hybrid DFT (HSE06) predicts that NiCu$_{3}$ (space group Cmmm, no. 65) (remark: doubtful: it includes the strain energy of another functional's geometry) has a relative energy E$_{rel}$ (reference: I4/mmm structure) of 0.30 meV atom⁻¹. DFT (PBEsol) gives In$_{2}$Al$_{2}$NAs$_{3}$ (space group Cm, no. 8) a formation energy per atom of -0.2 eV/atom. DFT (PBEsol) gives HfAuAl (space group F$\bar{4}$3m, no. 216) a mean atomic volume of 20 Å3/atom. DFT (PBEsol) predicts that Li$_{2}$RbPS$_{4}$ (space group I$\bar{4}$2m, no. 121) has a bulk modulus B$_{0}$ of 31 GPa.